Computed values

a single Ni adatom on Al(110) by r²SCAN+rVV10 (remark: this method missed its lab check on metal adatoms; the adatom is metastable, as it's lower once it enters or rearranges the surface) => energy change on adsorbing an isolated atom on the surface (negative if bound) -5.167 eV